Simulation summary

crystal, case, method, d_Co–O (2 nearest O) [angstrom], Co–O bond-stretching force constant (2 nearest O neighbours) [eV/Å²], Co–O distance (3rd to 6th nearest O atoms) [angstrom], k_stretch(Co–O) for the 3rd–6th nearest O [eV/Å²]
cassiterite (SnO₂), "cobalt-for-tin substitution (Co_{Sn}), charge-neutral, 1 unpaired spin", DFT-HSE06, 1.91, 2.5, 1.93, 4.1